First-principles data

r2SCAN+rVV10 and r2SCAN gives tin(II) phosphite (SnHPO3) (Cc, monoclinic) (remark: signs depend on the cell's orientation) a d31 coefficient of 3.7 pC/N, a d32 coefficient of 5.5 pC/N, a d33 coefficient of 18.7 pC/N and a d35 coefficient of 17.1 pC/N.

r2SCAN predicts that L10 CoNi (P4/mmm, tetragonal) has a vibrational contribution to the free energy at 50 K of 39 meV/atom, a vibrational contribution to the free energy at 100 K of 37 meV/atom, a vibrational contribution to the free energy at 200 K of 25 meV/atom, a vibrational contribution to the free energy at 298 K of 2 meV/atom, a vibrational contribution to the free energy at 600 K of -111 meV/atom and a vibrational contribution to the free energy at 1000 K of -318 meV/atom.

r2SCAN gives K2NiP2 (Cmcm, orthorhombic) a mean phonon frequency ⟨ω⟩ for K atoms of 110 1/cm, a mean phonon frequency ⟨ω⟩ for Ni atoms of 172 1/cm and a mean phonon frequency ⟨ω⟩ for P atoms of 250 1/cm.

r2SCAN gives orthorhombic perovskite sodium tantalate (Pnma, orthorhombic) (evaluated at temperature T = 300 K) a size of cubic forces relative to harmonic forces in per cent for classical thermal motion of 14, a percentage contribution of four-phonon processes to the scattering of heat-carrying phonons of 14 and a percent of lattice heat conduction due to interband phonon tunneling of 17.

r2SCAN+SOC gives holes in YOF (Fddd) a S (300 K, doping 1e+18 cm⁻³) of 700 uV/K, a S (300 K, doping 1e+19 cm⁻³) of 502 uV/K, a S (300 K, doping 1e+20 cm⁻³) of 309 uV/K and a S (300 K, doping 1e+21 cm⁻³) of 149 uV/K.

r2SCAN+U predicts that Ba3CaFe2O9 (P63/mmc, hexagonal) has a mean phonon frequency ⟨ω⟩ for Ba atoms of 95 1/cm, a mean phonon frequency ⟨ω⟩ for Ca atoms of 268 1/cm, a mean phonon frequency ⟨ω⟩ for Fe atoms of 349 1/cm and a mean phonon frequency ⟨ω⟩ for O atoms of 386 1/cm.

HSE06+SOC predicts that holes in Ba4As2S (I-42d) has a S (600 K, doping 1e+18 cm⁻³) of 651 uV/K, a S (600 K, doping 1e+19 cm⁻³) of 453 uV/K, a S (600 K, doping 1e+20 cm⁻³) of 260 uV/K and a S (600 K, doping 1e+21 cm⁻³) of 79 uV/K.

r2SCAN predicts that InGeSbO6 (P42nm, tetragonal) has a mean phonon frequency ⟨ω⟩ for In atoms of 188 1/cm, a mean phonon frequency ⟨ω⟩ for Ge atoms of 267 1/cm, a mean phonon frequency ⟨ω⟩ for Sb atoms of 241 1/cm and a mean phonon frequency ⟨ω⟩ for O atoms of 481 1/cm.

r2SCAN predicts that BaAgF4 (I4/mcm, tetragonal) has an energy above hull (E_hull) of 0.0 meV/atom, an atomization energy per atom of 4.17 eV/atom and a density of 5.03 g/cm³.

r2SCAN+U and HSE06 predicts that ScVO3 (Pnma) has a highest longitudinal-optic (LO) polar mode frequency of 780 1/cm.

r2SCAN+U gives NiCo(TeO3)2 (C2, monoclinic) (evaluated at temperature T = 600 K) a κph ∥ a of 1.8 W/(m·K), a κL along b of 0.93 W/(m·K) and a lattice thermal conductivity along [001] of 1.4 W/(m·K).

r2SCAN predicts that Ba2CuO3 (Immm, orthorhombic) has a heat capacity per unit mass at constant volume and 298 K of 0.343 J/(g K).

r2SCAN predicts that ordered Mg0.5Zn0.5F2 (Pnc2, orthorhombic) (evaluated at temperature T = 300 K) has an intragranular κ_lat along the a axis (grain size 100 nm) of 4.8 W/(m·K), an intragrain lattice thermal conductivity along b for a grain size of 100 nm of 4.4 W/(m·K) and a c-axis lattice thermal conductivity of a single 100 nm grain of 5.2 W/(m·K).

r2SCAN+SOC gives holes in Rb2(N3)I (P4/mbm, tetragonal) a S (900 K, doping 1e+18 cm⁻³) of 801 uV/K, a S (900 K, doping 1e+19 cm⁻³) of 603 uV/K, a S (900 K, doping 1e+20 cm⁻³) of 404 uV/K and a S (900 K, doping 1e+21 cm⁻³) of 205 uV/K.

r2SCAN and r2SCAN+rVV10 gives InGaSnF6 (P3m1, trigonal) a maximum clamped-ion Pockels coefficient of 0.67 pm/V.

r2SCAN+U predicts that MnTi(PO4)2 (P21/m, monoclinic) (remark: without LO-TO splitting) has a top zone-centre optical mode of 1262 1/cm.